* CO on Si-terminated TaSi<sub>2</sub>(10-12): r2SCAN+rVV10//rev-vdW-DF2 (remark: the same calculation in rev-vdW-DF2 missed its lab check on binding energies) harmonic Gibbs free energy of adsorption at 10 Pa and 200 °C -0.35 eV, harmonic Gibbs free energy of adsorption at 10 Pa and 300 °C -0.12 eV, harmonic Gibbs free energy of adsorption at 10 Pa and 400 °C 0.11 eV
* monoclinic (P21/c) ZrO2 with Al on 6.25% of the cation sites and compensating vacancies on 1.56% of the O sites, clamped to the polar phase's (001) plane at -3% biaxial strain, in its own lowest orientation, one quasi-random Zr30Al2O63 cell: HSE06 on r2SCAN+rVV10 geometries (remark: not checked against measurements) top of the occupied states relative to that of the polar orthorhombic Pca2_1 film, anion-aligned -0.06 eV, anion-aligned conduction band edge, with the polar Pca21 film's conduction band edge as zero -0.15 eV
* substrate-free film of 6 cation layers cut parallel to (0001) from a wurtzite-type GaN crystal (P63mc), 2×2 cell, with 3 × (Cl⁻ added on the positive face and H⁺ added on the negative face) per 35 Å² cell: PBEsol on r2SCAN+rVV10 geometries (remark: not checked against measurements) surface energy per unit area (mean of both faces, relative to the crystal and free HCl at 0 K) -0.07 J m-2, energy relative to bulk wurtzite (P63mc) and isolated HCl at 0 K -11.9 meV per cation, E(products) − E(reactants) per pair of charges put on the faces when the bare slab takes up HCl -4.604 eV
* Al<sub>2</sub>O<sub>3</sub> on the As-terminated In<sub>0.5</sub>Ga<sub>0.5</sub>As(001) surface, In atom (bonded to 4 As at 2.61 to 2.62 Å; 8.4 Å into the In0.5Ga0.5As from the interface) in a stack: HSE06 ΔSCF (remark: atoms' shifts narrowly missed their lab check; one small model of the interface; the alloy is an ordered stand-in) In 3d core-level shift with respect to the mean binding energy in the In<sub>0.5</sub>Ga<sub>0.5</sub>As interior -0.01 eV
* bare Mo(110), Cl atom (bonded to 3 Mo of the surface; one of 3 alike) of reacted MoOCl4 (split into ClMoO (on Mo) and 3 × Cl (on Mo)), coverage 0.89 per nm²: RPBE ΔSCF on r2SCAN+rVV10 geometries (remark: not checked against measurements; other products may be lower) Cl 2p3/2 binding energy plus the adsorbate-free surface's work function minus the 2p3/2 binding energy of Cl bonded to Mo in gaseous MoOCl<sub>4</sub> -1.89 eV
* gas-phase dissociative electron attachment e⁻ + CHF2CF2CH2F → CH2FCF2⁻ (as loosely held pieces) + CHF2, parent molecule: 1,1,2,2,3-pentafluoropropane: r2SCAN-D4//ωB97X-D3(BJ) (remark: not checked against measurements) thermodynamic threshold energy at 0 K 1.56 eV
* ZrBi2 [Pnnm], r2SCAN structure, axes c < a < b: r2SCAN + Boltzmann transport with a constant mean free path (remark: not checked against measurements; without dispersion, so weakly bound layers or chains may lie too far apart) transverse orbital magnetoresistance Δρ/ρ at Bλ = 100 T nm (averaged over three axes) 5.7 %, transverse orbital magnetoresistance Δρ/ρ at Bλ = 1000 T nm (averaged over three axes) 130 %, longitudinal Lorentz-force magnetoresistance Δρ/ρ<sub>0</sub> (three-axis mean, B × mean free path = 100 T nm) 2.0 %, longitudinal Lorentz-force magnetoresistance Δρ/ρ<sub>0</sub> (three-axis mean, B × mean free path = 1000 T nm) 19 %
* the reaction SiH3OC(CH3)(CHC(CH3)(O))* → acac* + SiH3* on Si-terminated PtSi(011) (axes b < a < c), acac: acetylacetonate: RPBE//rev-vdW-DF2 (remark: the saddle is mainly another motion than the bond's breaking) saddle-point energy with respect to the gaseous reactant -0.14 eV
* isolated Ne⁰–Se⁰ atom pair, lowest electronic state found, the interaction energy over the bare nuclei's repulsion: scalar-relativistic r2SCAN (remark: not checked against measurements) screening function at r = 0.15 Å 0.345, screening function at r = 0.2 Å 0.267, screening function at r = 0.25 Å 0.213, screening function at r = 0.3 Å 0.168, screening function at r = 0.35 Å 0.133, screening function at r = 0.4 Å 0.106
* W(110) (clean surface), reaction ZrCp(NMe2)3 → Zr(C5H5)(NMe2)2* + NMe2* (ZrCp(NMe2)3 = (cyclopentadienyl)tris(dimethylamido)zirconium), 1.13 nm² cell: RPBE//r2SCAN+rVV10 (remark: not checked against measurements) E(adsorbed products) − E(separated reactants), with the surface annealed -0.41 eV
* gas-phase reaction Sb(OSiMe3)3 → Sb(OSiMe3)2 + OSiMe3: PBE0-D3(BJ) (remark: not checked against measurements) BDE at 298 K 388.4 kJ mol⁻¹, ΔrS(298 K, 1 bar) 214 J/(mol K)
* conversion of TiCl<sub>4</sub>* + H* to TiCl<sub>3</sub>* + HCl* on the Si termination of C49-TiSi<sub>2</sub>(021) (cell axes a < c < b): r2SCAN+rVV10//rev-vdW-DF2 (remark: the same calculation in rev-vdW-DF2 missed its lab check; the path may rise further; only an estimate, as no saddle converged) E<sub>TS</sub> − E<sub>IS</sub>, with the reactants adsorbed separately as the initial state 0.67 eV
* β-Si<sub>3</sub>N<sub>4</sub> (0001) with surface densities of 6.0 nm⁻² for NH<sub>2</sub> and 6.0 nm⁻² for NH, I atom (bonded to Hf; accepting 2 H bonds from N; one of 4 alike) of intact adsorbed HfI4, coverage 0.67 per nm²: PBEsol ΔSCF on r2SCAN+rVV10 geometries (remark: its lab check passed, but had no case like this) binding energy E<sub>b</sub> of the iodine 3d5/2 level with respect to the vacuum level of the surface without adsorbates (calibrated to one measured line) 623.48 eV
* clean Pt(111) surface after uptake of 1.2 O atoms/nm², removal of one surface atom as Pt(g), 0.80 nm² cell: rev-vdW-DF2//r2SCAN+rVV10 (remark: not checked against measurements; an upper bound; r2SCAN+rVV10's magnetism here may be an artefact) removal energy at the easiest site found, with any ligands taken from the surface 6.87 eV
* gas-phase reaction Ge(OEt)4 + H2O → Ge(OH)(OEt)3 + EtOH: PBE0-D3(BJ) imaginary frequency of the transition state (absolute value) 865 1/cm, interatomic distance between oxygen and hydrogen in the transition state, for the bond that breaks 1.283 Å, interatomic distance between germanium and oxygen in the transition state, for the bond that breaks 1.930 Å, d(O-H) of the forming bond in the transition state 1.139 Å, d(Ge-O) of the forming bond in the transition state 1.997 Å
* H interstitial near the amorphous Al<sub>2</sub>O<sub>3</sub>/amorphous SiO<sub>2</sub> interface, 2.1 Å into the amorphous Al2O3 from interface 1, bonded to 1 O at charge +1, bonded to 2 Al at charge -1: HSE06 (remark: one site in one model; this method missed its lab check) isotropic H-1 hyperfine coupling constant of the atom with the largest spin density, charge state 0 1316.7 MHz
* gas-phase dissociative electron attachment e⁻ + APTES → CH3CH2OSi(CH2CH2)(OCH2CH3)2 + CH2NH2⁻, parent molecule: (3-aminopropyl)triethoxysilane: r2SCAN-D4//ωB97X-D3(BJ) (remark: not checked against measurements) thermodynamic threshold energy at 0 K 3.73 eV
* wurtzite GaN with Yb on 25% of the cation sites, stress-free, one quasi-random Ga36Yb12N48 cell, single domain: r2SCAN+rVV10 (remark: not checked against measurements) elastic constant C<sub>11</sub> 275 GPa, elastic constant C<sub>12</sub> 136 GPa, elastic constant C<sub>13</sub> 119 GPa, elastic constant C<sub>33</sub> 255 GPa, elastic constant C<sub>44</sub> 75 GPa
* gaseous SnMe3Ph, name: trimethyl(phenyl)tin: binary-encounter-Bethe (BEB) theory on Hartree-Fock orbitals with an ωB97M-V threshold (remark: not checked against measurements) total electron ionization cross section at 10 eV 0.403 Å², total electron ionization cross section at 12 eV 1.62 Å², total electron ionization cross section at 15 eV 3.97 Å², total electron ionization cross section at 20 eV 9.62 Å², total electron ionization cross section at 30 eV 17.6 Å², total electron ionization cross section at 50 eV 24.1 Å²
* zincblende SiC, Sc<sub>C</sub>, charge +1, Sc relaxed off the site, like an interstitial beside a vacancy, no free-carrier scattering, 1e20 defects/cm³: HSE06 (partly with r2SCAN force constants) + T-matrix and Boltzmann transport (remark: the same calculation in r2SCAN missed its lab check on dopants that give free carriers; the defect's scattering is probably a little low; may not be converged in the phonon mesh; from a small supercell, whose images affect the defect strongly) LTC at 300 K with the defect modelled solely by changes in interatomic force constants 215 W/(m K)
* gas-phase dipolar dissociation e⁻ + AlH<sub>2</sub>(NH<sub>3</sub>) → AlH<sub>2</sub>⁻ + NH<sub>3</sub>⁺ + e⁻: r2SCAN-D4//ωB97X-D3(BJ) (remark: not checked against measurements) thermodynamic threshold energy at 0 K 10.03 eV
* α-PbO2-type TiO2 with 2 Dy for Ti and 1 O vacancy in 12 formula units, lowest arrangement found, stress-free, space group P1: HSE06 on r2SCAN+rVV10 geometries (remark: not checked against measurements; the α-PbO2-type cell is partly reconstructed; the α-PbO2-type cell's phonons weren't tested; 4f levels left out) calculated bandgap 4.34 eV
* gas-phase reaction Ru(Me-amd)2(CO)2 + NH3 → Ru(NH2)(Me-amd)(CO)2 + HMe-amd, Me-amd: N,N'-dimethylacetamidinato: PBE0-D3(BJ) (remark: not checked against measurements) ΔH_298K for the reaction 114.7 kJ mol⁻¹, ΔrS(298 K, 1 bar) 45 J/(mol K)
* bare anatase TiO2(101), ordered monolayer of the sulfonic acid C18H38O3S (R-SO3H → RSO3* + H*, R = octadecyl, H* on a surface anion), 3.45 molecules per nm², 2 per cell: r2SCAN+rVV10 on rev-vdW-DF2 geometries (remark: this kind of calculation missed its lab check; such changes were mostly too negative) coating-induced vacuum level shift without band bending -0.33 eV
* reaction star-C4* → CCC* + C* on Al/Ir-terminated IrAl(110), star-C4: three bare carbon atoms around a fourth: RPBE//rev-vdW-DF2 (remark: not checked against measurements) reaction energy with each species adsorbed separately -0.62 eV
* isolated slab with 4 metal-atom layers built from bulk P42/nmc HfO<sub>2</sub> in the (110) orientation, indexed on a 3.6 × 3.6 × 5.2 Å cell, with 2 H2O taken up on each face per 26 Å² cell: r2SCAN on r2SCAN+rVV10 geometries (remark: the same calculation in r2SCAN+rVV10 missed its lab check) surface energy per unit area (mean of both faces, relative to the crystal and free H2O at 0 K) -0.28 J m-2
* SiHF<sub>2</sub>-GeH<sub>3</sub> + HO<sub>2</sub>⁻ reaction in aqueous solution (Si–Ge bond oxidation, SiGe cluster model), 3 further explicit waters, etchant at 1 mol/L, multistep oxidation: PBE0-D3(BJ)/SMD//B3LYP-D4 (remark: this method missed its lab check; ωB97M-V's barriers for Ge and SiGe are far above those from measured etch rates) overall free-energy barrier ΔG‡ (25 °C, largest climb from the reactants or any earlier minimum) 27.4 kJ mol⁻¹, log10 of the per-bond transition state theory rate in s⁻¹ at 25 °C in 1 M etchant 8.0
* isolated Li⁰–V⁰ atom pair, lowest electronic state found, head-on collision, by centre-of-mass energy: scalar-relativistic r2SCAN (remark: not checked against measurements) distance of closest approach r<sub>0</sub> at E = 300 eV 0.4179 Å, distance of closest approach r<sub>0</sub> at E = 1000 eV 0.2556 Å, distance of closest approach r<sub>0</sub> at E = 3000 eV 0.1415 Å
* non-resonant production of the fragment ion pair Te⁺ + NH<sub>2</sub>⁻ by electron impact on gaseous Te(NH<sub>2</sub>): ωB97M-V//ωB97X-D3(BJ) (remark: not checked against measurements) thermodynamic threshold energy at 0 K 10.56 eV
* the gas-phase dissociative electron attachment e⁻ + SiH2FCl → SiH2Cl⁻ + F: B2GP-PLYP-D3(BJ)//ωB97X-D3(BJ) (remark: not checked against measurements) thermodynamic threshold energy at 0 K 4.80 eV
* MgCl<sub>2</sub> bulk [R-3m], etch reaction MgCl2(s) + 2 iPrOH(g) → Mg(OiPr)2(g) + 2 HCl(g): ωB97M-V//r2SCAN+rVV10 (remark: only r2SCAN+rVV10 has a lab check's verdict) overall reaction energy per atom removed 4.44 eV
* amorphous multicomponent oxide with In, Ga and Zn cations in a mole ratio of 10:1:1, In atom (bonded to 5 O at 2.09 to 2.22 Å), defect-free, quenched sample 1: r2SCAN (remark: such values missed their lab check, which had only other elements; a learned potential made the glass; the sign means little, as η is near 1) ¹¹⁵In C_Q 253 MHz, quadrupolar asymmetry parameter η<sub>Q</sub> 0.93